{"formula": "HfTiS2Se2", "sg": "P3m1, #156", "xc": "optB86b-vdW", "theoretical band gap [eV]": 0.00}